{"formula": "Ti3OsIr", "sg": "P4mm", "case": "spin-unpolarized", "xc": "r²SCAN", "average volume per atom [Å3/atom]": 15.0}